First-principles data

Cu4SrAs2 (No. 166) was studied in r2SCAN+rVV10, where its heat of formation equals -0.41 eV per atom.
MoP (molybdenum phosphide) (No. 187) was studied in r2SCAN, where its shear modulus μ equals 146 GPa and its E equals 362 GPa.